DFT results

Calculations on Nb4CoRu3Al2 [C2, No. 5] with DFT-PBEsol yield an energy of formation of -0.18 eV/atom.